Calculated properties

Task: estimate the DFT (r2SCAN) result for TlUOsO6 (space group Imma, #74).
Answer: valence-band separation Ev1 − Ev2 within the VBM spin channel 0.05 eV

Task: estimate the DFT (r2SCAN) result for CaMnCoAs2 (space group Cm, #8).
Answer: nearest-neighbour bond length d(Co–As) 2.42 Å, nearest-neighbour bond length d(Mn–As) 2.45 Å and nearest-neighbour bond length d(Ca–As) 3.00 Å

Task: estimate the DFT (r2SCAN) result for Zr4FeCoP2 (space group Pm, #6).
Answer: cell volume per atom 16.9 A^3/atom

Q: What does DFT (r2SCAN) give for BaRuRhGe2 (space group I-4m2, #119)?
A: The mean imaginary dielectric constant ε₂ due to interband transitions at wavelengths of 800 to 2500 nm is 15.